Ba3SrSi8 (R32), +1.6% biaxial strain in the (11-20) plane, other dimensions held
functional: DFT-PBEsol
strain energy per atom: 5.269 meV per atom
mean biaxial stress (tension positive): 2.156 GPa